{"compound": "dissociative electron capture by gaseous BCl2(NiPr2) to give BCl(NiPr2) + Cl⁻", "method": "r2SCAN-D4//ωB97X-D3(BJ)", "remark": "not checked against measurements", "thermochemical onset at 0 K [eV]": 1.31}
{"compound": "indium monophosphide (InP)", "space_group": "P63mc", "system": "B4 structure, tensile axis ∥ [2-1-10], uniaxial stress state", "method": "DFT-PBEsol", "remark": "the same calculation in r2SCAN missed its lab check", "ideal strength in tension (first peak of the true stress vs. strain curve) [GPa]": 10.1}
{"compound": "otherwise Cl-covered Si(001)-2×1", "system": "reaction B(CH3)3(g) → B(CH3)2* + CH3* (dissociative adsorption) at the two atoms of one dimer (bare Si and bare Si), 2.36 nm² cell", "method": "rev-vdW-DF2//r2SCAN+rVV10", "remark": "r2SCAN+rVV10 missed its lab check on barriers", "activation energy from the adsorbed state [eV]": 0.08, "energy of the transition state with respect to the infinitely separated reactants [eV]": -0.32, "reverse activation energy [eV]": 1.77, "overall barrier height, max(Ej − Ei) over all states i and later states j [eV]": 0.08}
{"compound": "Ge-Ge bond cleavage by F⁻ in the germanium cluster model GeH2(GeH3)-GeH3 in water", "system": "direct mechanism with no adduct intermediate, 4 additional explicit waters, etchant concentration 1 mol/L", "method": "r2SCAN-D4/SMD//B3LYP-D4", "remark": "this method missed its lab check", "G_rel of the reactant complex (RC) at 25 °C, with the infinitely separated reactants set to zero [kJ/mol]": 22.2, "ΔG_rel of the first intermediate vs. separated reactants, bond broken and new group bonded to the center, 25 °C [kJ/mol]": 132.9, "Gibbs free energy of the second intermediate (bond cleaved, new group on the central atom) relative to the separated reactants at 25 °C [kJ/mol]": 135.4, "Gibbs free energy change at 25 °C from the isolated reactants to the third transition state (transfer of hydrogen) [kJ/mol]": 144.7, "ΔGPC relative to isolated reactants (T = 25 °C) [kJ/mol]": 63.3}
{"compound": "gaseous ScH(iPr)2", "system": "name: hydridodiisopropylscandium", "method": "ωB97M-V//ωB97X-D3(BJ)", "remark": "not checked against measurements", "vertical ionization potential [eV]": 7.70, "adiabatic ionization energy [eV]": 7.01, "adiabatic EA (anion rearranges during geometry optimization) [eV]": 0.37, "anion vertical detachment energy (after anion rearrangement) [eV]": 0.73}
{"compound": "excess bromine atom in a-Ru50Ta50", "system": "without quantum tunnelling, averaged across cells", "method": "RPBE + harmonic transition-state theory on rescaled r2SCAN geometries and vibrations", "remark": "not checked against measurements; a site's energy may be too low, if the glass itself settled; a most stable site has a host atom moved to another place, and a lower one may have been missed; the chain of hops may not join up in DFT; for H in metallic glasses such barriers are mostly above the measured ones; a learned potential made the glass; may be off by several orders of magnitude", "log10 diffusivity (m²/s, 25 °C)": -48.9, "log10 diffusivity (m²/s, 100 °C)": -40.5, "log10 diffusivity (m²/s, 400 °C)": -25.6}
{"compound": "bare θ-TaN(0001), ending in Ta", "system": "surface Ta atom (bonded to H and 3 N, and to C of the adsorbate; level with the adsorbate-free surface's top heavy atom; one of 2 alike) beside reacted EtSH (split into C2H5 (on Ta), S (on Ta) and H (on Ta)), adsorbed at an areal density of 1.12/nm²", "method": "RPBE ΔSCF on r2SCAN+rVV10 geometries", "remark": "its lab check passed, but had no case like this; the surface is metastable, as it has a lower form; other products may be lower", "Ta 4f7/2 binding energy shift relative to the substrate peak [eV]": -0.81}
{"compound": "monoclinic HfO2", "space_group": "P21/c", "system": "S on O's site next to a vacancy of O, charge -1, spin 1/2, on the O site with 3 Hf at a mean 2.08 Å and the O site with 3 Hf at a mean 2.08 Å, about C1 symmetry, nucleus: Hf with 5 O at 2.12 to 2.37 Å and 1 S at 2.37 Å, with the most spin", "method": "DD-PBE0 on HSE06 geometries", "remark": "hardly checked against measurements for such a metal; this charge is never the stable one; the orbital term is left out, and may be large; the isotropic part lacks core polarization", "Hf-177 isotropic HFCC [MHz]": 12.3, "dipolar ¹⁷⁷Hf hyperfine coupling constant T (A∥ = a_iso + 2T) [MHz]": -7.69}
{"compound": "Ga3-coordinated Se that takes the place of an N dangling-bond atom near the interface of Si3N4 deposited on polar-face Al0.25Ga0.75N", "system": "1.0 Å from the Si3N4/N-face Al0.25Ga0.75N(000-1) interface (interface 2), on the Al0.25Ga0.75N side", "method": "DFT-r2SCAN", "remark": "one site in one model; the same calculation in HSE06 missed its lab check", "ε(+2/+1) − E_VBM, Al0.25Ga0.75N [eV]": 0.40, "ε(+1/0) − E_VBM, Al0.25Ga0.75N [eV]": 0.78}
{"compound": "reaction RhF6* → RhF5* + F* on Si-terminated MnP-type RhSi(011) (axes b < a < c) precovered with 3.8 N(CH3)2 per nm²", "system": "in-plane cell area 1.58 nm²", "method": "rev-vdW-DF2", "remark": "this method missed its lab check on clean surfaces' barriers; the layer rearranges into a higher form than its reference, and a lower one may exist", "activation energy from the adsorbed reactant [eV]": 0.24}
{"compound": "aqueous cleavage of the Si-O bond of Si(OH)3-OB(OH)3⁻ (a cluster model of borosilicate glass) by water (helped by NH3)", "system": "1 M etchant, 3 more waters treated explicitly, associative channel", "method": "ωB97M-V/SMD//B3LYP-D4", "remark": "this method missed its lab check", "E_elec(RC) rel. to isolated reactants [kJ/mol]": -54.3, "ΔEel(separated reactants → TS1, Si–O formation + H transfer) [kJ/mol]": -9.3, "electronic energy change from the separated reactants to the first intermediate (adduct) [kJ/mol]": -26.9, "second-step (H transfer) transition-state electronic energy relative to the reactants at infinite separation [kJ/mol]": -18.1, "ΔEel(separated reactants → adduct IM2) [kJ/mol]": -31.1, "ΔEel of the Si–O bond-breaking transition state TS3 vs. separated reactants [kJ/mol]": -26.5}
{"compound": "ordered Hf0.5Zr0.5O2", "space_group": "P21", "system": "Au_Hf, atomically ordered alloy", "method": "r2SCAN with HSE06 band edges", "no-phonon line energy for hole trapping by the defect in charge state -2 [eV]": 3.01, "relaxation energy E_rel (hole capture, initial charge -2) [eV]": 1.04, "avg. phonon energy (h⁺ capture at q = -2) [meV]": 60, "lower-bound Huang-Rhys factor for capture of a hole by the defect with charge -2": 17.3, "classical energy barrier for hole capture by multiphonon emission at charge -2 [eV]": 0.93, "full width at half maximum of the emission band at room temperature for hole capture at charge -2 [eV]": 0.65}
{"compound": "amorphous phase of In-Ga-Zn-O with 3:1:1 cation stoichiometry", "system": "O atom (bonded to 2 In and 1 Ga at 1.83 to 2.20 Å), pristine, quenched model 7", "method": "DFT-r2SCAN", "remark": "such values missed their lab check; a learned potential made the glass", "¹⁷O quadrupole coupling constant (C_Q) [MHz]": 5.33, "ηQ": 0.19}
{"compound": "Al3Hf", "space_group": "I4/mmm", "system": "isolated [110] wire in vacuum, 0.48 nm in diameter,, D022, Al4Hf2 per repeat unit (6 atoms), T = 300 K, conduction along the nanowire axis", "method": "PBEsol on rescaled r2SCAN geometries", "remark": "not checked against measurements; partly reconstructed from the ideal cut", "Sharvin conductance [G₀]": 1.51, "specific ballistic conductance Gb/A [×10¹⁵ S/m²]": 0.636, "ballistic conductance per unit area normalised by its bulk value": 1.38, "conductivity ratio σ/σ_bulk assuming equal, constant relaxation times": 0.782, "majority-spin fraction of the ballistic conductance [%]": 34}
{"compound": "dissociation of adsorbed Si3H8 into adsorbed SiH3SiHSiH3 and H on Ni/Si-terminated NiSi(111) with 6.9 preadsorbed Cl atoms per nm²", "system": "in-plane cell area 1.16 nm²", "method": "harmonic transition-state theory on optB88-vdW//rev-vdW-DF2", "remark": "the same calculation in rev-vdW-DF2 missed its lab check on clean surfaces' barriers; an adsorbed state may be short-lived; no saddle was found on the path", "decadic logarithm of the forward rate coefficient in s⁻¹ at 200 °C": 2.2, "decadic logarithm of the forward rate coefficient in s⁻¹ at 300 °C": 4.0, "decadic logarithm of the forward rate coefficient in s⁻¹ at 400 °C": 5.2}
{"compound": "La-doped polar orthorhombic Hf0.25Zr0.75O2 (Pca2₁) with La on 6.25% of cation sites and charge-compensating vacancies on 1.56% of O sites", "system": "zero external stress, random alloy modelled by one Zr23Hf7La2O63 SQS", "method": "DFT-PBEsol", "remark": "not checked against measurements", "calculated VBM–CBM gap (counting any defect levels) [eV]": 3.47}
{"compound": "3C-carborundum", "system": "K_i, in the lowest-energy configuration along its migration path", "method": "DFT-r2SCAN", "remark": "not checked against measurements", "relaxation volume in charge state +1 with the Fermi level at the valence band maximum [Å3]": 20.2, "trace of the relaxation volume tensor for q = +1, EF at the CBM [Å3]": 19.7}
{"compound": "CdF2(111) surface", "system": "reaction Cd(C2H5)* + F* → Cd vacancy + CdF(C2H5)(g) at a top Cd atom (originally bonded to 7 F), surface area of 1.50 nm² per cell", "method": "HSE06-D3(BJ)//r2SCAN+rVV10", "remark": "not checked against measurements; a state may be metastable", "E_des of the etch product [eV]": 2.71}
{"compound": "amorphous indium-zinc oxide (1:3 In:Zn)", "system": "Zn atom (bonded to 4 O; 3.83 Å from the defect) at interstitial H (charge +1; as a hydroxyl; nearest metals Zn at 2.4 Å, Zn at 2.4 Å, Zn at 2.6 Å, Zn at 2.6 Å and In at 2.6 Å)", "method": "DFT-r2SCAN", "remark": "not checked against measurements; a learned potential made the glass; without the cell's charged background, about 0.2 eV higher per unit of positive charge; with the core hole its sign may differ", "Zn 1s BE shift (initial state only) vs. mean Zn BE of the defect-free film [eV]": 0.13, "initial-state Zn 1s core-level shift (CLS) from the same atom's binding energy in the pristine structure [eV]": 0.02}
{"compound": "Ga2O3 (amorphous)", "system": "O atom (of a hydroxyl; neighbours Ga at 1.87 Å (which has 4 O), Ga at 1.98 Å (5 O); H at 0.967 Å; 0.97 Å from the defect) at interstitial H (charge +1; as a hydroxyl; nearest metals Ga at 2.4 Å, Ga at 2.4 Å, Ga at 2.8 Å, Ga at 3.0 Å and Ga at 3.3 Å)", "method": "DFT-r2SCAN", "remark": "such values missed their lab check; a learned potential made the glass", "¹⁷O quadrupole coupling constant (C_Q) [MHz]": 7.30, "ηQ": 0.74}
{"compound": "OH⁻-induced splitting of TiF3-OTi(OH)3 (TiO2 model cluster) at its Ti–O bond under aqueous conditions", "system": "1 M etchant, +3 explicit H2O, hydrolytic cleavage", "method": "LC-ωPBE-D3(BJ)/SMD//B3LYP-D4", "remark": "this method missed its lab check; no saddle was found, so a constrained structure stands in for it; includes the metal's uptake of water; the metal may hold too few waters; forms with a further bridge, which can be much lower, were left out", "G(TS) − ΣG(isolated reactants) for Ti–O bond cleavage at 25 °C [kJ/mol]": -52.8}
{"compound": "Si dangling bond (backed by three Si) with added Cl near the interface of SiO2 on Si0.75Ge0.25(001) strained to Si", "system": "within Si0.75Ge0.25, 0.8 Å from interface no. 2", "method": "DFT-r2SCAN", "remark": "one site in one model; the site was built around H, so may be tight; a lower structure may be missing; not checked against measurements", "passivation reaction energy Er (products minus reactants) using Cl2 molecules as the reference, with the Fermi level halfway between the Si0.75Ge0.25 band edges [eV]": -2.15, "ΔE_pass for HCl → 1/2 H2 passivation (exothermic < 0), EF at midgap of Si0.75Ge0.25 [eV]": -1.18}
{"compound": "NiSi2", "space_group": "Fm-3m", "system": "C trapped at a vacancy of Si", "method": "r2SCAN+rVV10 on rescaled r2SCAN geometries", "remark": "not checked against measurements", "log₁₀ cv for 50% C trapping at 100 °C (cv in vacancies per host atom)": -10.4, "log₁₀ cv for 50% C trapping at 400 °C (cv in vacancies per host atom)": -5.6, "log₁₀ cv for 50% C trapping at 800 °C (cv in vacancies per host atom)": -3.4}
{"compound": "zinc monoxide (ZnO)", "system": "Au_Zn, ground-state configuration in each charge state", "method": "DFT-HSE06", "remark": "not checked against measurements", "minimum principal component of the elastic dipole tensor for q = 0 (positive = expansive) [eV]": 3.5, "intermediate eigenvalue of the elastic dipole tensor in charge state 0 (positive for lattice expansion) [eV]": 5.8, "largest principal value of the elastic dipole tensor in charge state 0 (positive for lattice expansion) [eV]": 10.4}
{"compound": "pristine TiN(100) surface", "system": "reaction RuCp2 → Ru(C5H5)* + C5H5* (dissociative adsorption), A = 1.16 nm² per surface cell", "method": "r2SCAN+rVV10", "remark": "this method missed its lab check on barriers; a barrierless path may exist; a higher saddle may lie on the way; the saddle covers only a later part of the step; the saddle covers only part of the step", "reverse activation energy [eV]": 0.34}
{"compound": "gaseous Dy(C5H5)2Cl in the saturated vapor over solid Dy(C5H5)2Cl", "system": "chain structure, space group P212121, 4 formula units per primitive cell", "method": "r2SCAN-D4//rev-vdW-DF2", "remark": "the same calculation in rev-vdW-DF2 missed its lab check on differences between like compounds; melting and decomposition are ignored; this method overstates metal-organics' vapor pressures, on average over tenfold; a very soft mode may overstate the entropy and pressure", "yi at T_sat(1 Torr)": 3.1e-06}
{"compound": "a Ge dangling bond (backed by three Ge) near the interface of GeO2 on Ge(001)", "system": "0.9 Å into the Ge from interface 1, total charge 0, reaction: among the atoms of Ge• + NH3, a step that breaks Ge-Ge and N-H and forms Ge-H and Ge-N", "method": "DFT-HSE06", "remark": "one path at one site in one model; a more direct path may be much lower; an end point may not be fully relaxed; may include a change elsewhere in the stack; more than one step, with one saddle converged; not checked against measurements", "energy at the top of the minimum-energy path relative to the unreacted neutral dangling bond and isolated NH3 [eV]": 2.16}
{"compound": "excess carbon atom in a-Ta75Si25", "system": "mean of the supercells, without zero-point correction", "method": "DFT-r2SCAN", "remark": "not checked against measurements; the glass itself settled at a site, which makes this unsure; a most stable site has a host atom moved to another place, and a lower one may have been missed; for H in metallic glasses such barriers are mostly above the measured ones; a learned potential made the glass", "Ea,diff [eV]": 2.62}
{"compound": "amorphous phase of In-Ga-Zn-O with 1:2:1 cation stoichiometry", "system": "O atom (neighbours Ga at 1.80 Å (which has 4 O), Ga at 1.85 Å (4 O), Zn at 2.11 Å (4 O); 2.68 Å from the defect) at an O vacancy holding one H (charge -1; as H on metal; the missing O was bonded to 2 Ga and 1 Zn; nearest metals Ga at 1.4 Å, Ga at 2.1 Å, Zn at 2.6 Å, Ga at 2.9 Å and Ga at 3.1 Å)", "method": "HSE06 ΔSCF on r2SCAN geometries", "remark": "not checked against measurements; a learned potential made the glass; it may ionize in a larger cell; metals trap two of the electrons, and in HSE06 such forms are almost never as stable as charge +1; without the cell's charged background, about 0.2 eV higher per unit of positive charge", "O 1s chemical shift in binding energy, referenced to the average of all O sites in the defect-free film [eV]": -0.37}
{"compound": "amorphous phase of In-Ga-Zn-O with 2:3:1 cation stoichiometry", "system": "Ga atom (bonded to 4 O; 3.80 Å from the defect) at an O vacancy (charge 0; the missing O was bonded to 2 In and 2 Ga; nearest metals In at 1.9 Å, Ga at 1.9 Å, Ga at 2.4 Å, In at 2.4 Å and In at 3.6 Å)", "method": "HSE06 on r2SCAN geometries", "remark": "such values missed their lab check; a learned potential made the glass", "⁷¹Ga QCC (C_Q) [MHz]": -31.5}
{"compound": "protolytic elimination of HF from Ti(CH3O)F3 + CH3OH to form Ti(CH3O)2F2 in the gas phase", "method": "ωB97X-D3(BJ)", "ΔS_rxn at 298 K and 1 bar [J/(mol K)]": -3.0, "zero-point energy correction to the reaction enthalpy [kJ/mol]": -7.2}
{"compound": "Al–N bond cleavage in Al(OH)F(H2O)-NHAl(OH)2(H2O) (a cluster model of AlN) by HCl in aqueous solution", "system": "pathway with the new ligand coordinating to the metal first, 3 additional explicit waters, preformed etchant complex at 1 mol/L", "method": "LC-ωPBE-D3(BJ)/SMD//B3LYP-D4", "remark": "this method missed its lab check; the metal has fewer neighbors than in many solids, so may react far more easily than its film; the metal may hold too few waters; ωB97M-V's barriers on metals are below measured ones; forms with a further bridge, which can be much lower, were left out", "Gibbs energy of activation at 25 °C taken as the largest increase from the reactants or any preceding minimum [kJ/mol]": 87.5, "common logarithm of the transition-state theory (TST) rate per bond per second with 1 molar pre-associated etchant at 25 °C": -2.5}